DFT results

[DFT (PBEsol)] Ni2SrBaO6 in Fm-3m (remark: doubtful): polycrystalline P-wave velocity = 6.096 km/s, isotropic aggregate V_S = 3.136 km/s, θ_D from the mean sound velocity = 467.0 K
[DFT (PBEsol)] IrCu2 in Cmcm: polycrystalline P-wave velocity = 4.634 km/s, isotropic aggregate V_S = 2.155 km/s, θ_D from the mean sound velocity = 311.7 K
[r2SCAN meta-GGA] rock-salt SnTe: polycrystalline P-wave velocity = 3.666 km/s, isotropic aggregate V_S = 2.203 km/s, θ_D from the mean sound velocity = 227.9 K; vs lab value: longitudinal speed of sound 3005 m/s, or 3.005 km/s, transverse speed of sound 1838 m/s, Debye temperature 140 K (cubic)
[DFT (PBEsol)] Bi2Sc4AsTe in Cmmm: polycrystalline P-wave velocity = 4.278 km/s, isotropic aggregate V_S = 2.429 km/s, θ_D from the mean sound velocity = 278.0 K